compound	symmetry	method	static dielectric constant	experiment
K2UBr5	Pnma	r2SCAN+U and PBEsol+U	7.6	-
Bi4SnSe7	P-3m1	r2SCAN and r2SCAN+rVV10	82.0	-
indium gallium zinc oxide (ZnInGaO4)	Cmcm	DFT (r2SCAN)	13.6	-
hexagonal tungsten bronze-type aluminum fluoride	-	DFT (r2SCAN)	4.2	AlF3 (R-3c): static permittivity 6
ordered Sr0.75Ca0.25O	Cmmm	DFT (r2SCAN)	18.3	-
CaLa4Si3O13	P63	DFT (r2SCAN)	17.2	-
barium hafnium oxide Ba4Hf3O10	I4/mmm	DFT (r2SCAN)	31.6	-
zinc manganite (ZnMn2O4)	I41/a	r2SCAN+U and HSE06	10.8	-
sodium gallium telluride NaGaTe2	I4/mcm	r2SCAN and r2SCAN+rVV10	16.1	-
thallium scandium molybdenum oxide TlScMo2O8	P-3m1	DFT (r2SCAN)	11.4	-
CsCrF4	P-62m	r2SCAN+U and HSE06	6.1	-
Zn2SiO5	Imm2	DFT (r2SCAN)	5.6	-
Sr3AlO4F	I4/mcm	DFT (r2SCAN)	17.1	-
C5H12CuIN2S	P-1	r2SCAN and r2SCAN+rVV10	4.2	-
Nb-Ru-Sn compound Nb2Ru3Sn2	R3m	DFT (r2SCAN)	57.7	-
AgZn2GaS4	I-42m	DFT (r2SCAN)	8.8	-
arsenopyrite-type RuSbS	-	DFT (r2SCAN)	26.8	-
AuS	C2/m	r2SCAN and r2SCAN+rVV10	11.7	-
KCe(SO4)2·H2O	P21/c	r2SCAN+U and HSE06	8.1	-
γ-manganese tetraphosphide	-	DFT (r2SCAN)	21.9	-
VMoO5	Cm	r2SCAN+U+rVV10 and HSE06	13.6	-
KMoO2(PO4)	Fddd	DFT (r2SCAN)	9.5	-
barium calcium selenide Ba2CaSe3	P-3m1	r2SCAN and r2SCAN+rVV10	11.8	-
Ba2V(BO3)2	C2/m	r2SCAN+U and HSE06	10.4	-
Ba2Si5N8	Pmn21	DFT (r2SCAN)	11.5	-
calcite-type chromium borate	-	r2SCAN+U and HSE06	7.9	-
magnesium tin sulfide Mg2SnS4	Pnma	DFT (r2SCAN)	10.2	-
κ-alumina	-	DFT (r2SCAN)	11.3	Al2O3 (R-3c): static permittivity 9.7 (96% alumina ceramic)
Mo3Te2Se4	P3m1	r2SCAN and r2SCAN+rVV10	14.1	-
Ta12MoO33	C2	DFT (r2SCAN)	30.7	-
Cd3TeS2	Fdd2	r2SCAN and r2SCAN+rVV10	9.8	-
Sr4BiSbO	I4mm	r2SCAN and r2SCAN+rVV10	17.6	-